Computed values

compound; space group; case; theory; result
zirconium nitride bromide; R3̄m, No. 166; -; rev-vdW-DF2; "Hill-averaged shear modulus GH 23.42 GPa; isotropic Young's modulus in the Voigt–Reuss–Hill (VRH) scheme 60.94 GPa; c11 164.5 GPa; c12 70.95 GPa; c13 15.33 GPa"
Ti3Pt; Pm-3m; -; LDA; "electronic DOS in a window of about ±0.2 eV centered on the Fermi energy 1.554 states/eV per atom; mean magnitude of the group velocity on the Fermi surface 2.529 10⁵ m/s"
V₂Zr₃S₃Se₇; P3m1, No. 156; -; r²SCAN+D3(BJ); formation energy -1.29 eV/atom
GeMg₄O₅; I4/mmm, No. 139; at a pressure of 15 GPa; r²SCAN; relative volume change -7.925 %
hP12-tungsten diboride; -; -; MS-PBEl; electronic DOS in a window of about ±0.4 eV centered on the Fermi energy 0.269 states/eV per atom
Ga₆Al₂Se₅S₃; P3m1, No. 156; at a pressure of 4 GPa; HSE06+D3; calculated lowest direct bandgap 2.473 eV
Pb₄Ge₇C₅; Pm, No. 6; at a pressure of 5 GPa; r²SCAN; "cell parameter a 5.364 angstrom; b 3.159 angstrom; c-axis length 17.21 angstrom; mass density 7.957 g/cm³; average distance from each atom to its closest neighbor 2.059 angstrom; minimum first-shell coordination distance d_min of C 1.425 angstrom"
Co₂NiCu₃; P3m1, No. 156; -; TPSS; "electronic DOS in a window of about ±0.2 eV centered on the Fermi energy 0.801 states/eV per atom; spin polarisation of the electronic states near the Fermi level -59.39 %; maximum site-projected spin moment 1.787 μ_B"